DFT results

AgSbO3 [C2/m], neutral hydrogen in an interstitial position, 30 atoms per supercell, pure elements as reference; SevenNet-l3i5 (machine-learned potential); formation energy E_f: -0.15 eV
SrZnSb2 [P4/nmm], neutral antimony vacancy (8-fold site), 32 atoms per supercell, pure elements as reference; PET-OMat-S (machine-learned potential); formation energy E_f: 1.26 eV
WNbS4 [P-6m2], neutral niobium vacancy, 24 atoms per supercell, pure elements as reference; r2SCAN+rVV10 (remark: doubtful: it includes the strain energy of another functional's geometry); formation energy E_f: 5.94 eV
SrAgSi [I-4m2], neutral antisite silicon on the silver sublattice, 30 atoms per supercell, pure elements as reference; PET-OMAD-S (machine-learned potential); formation energy E_f: -0.78 eV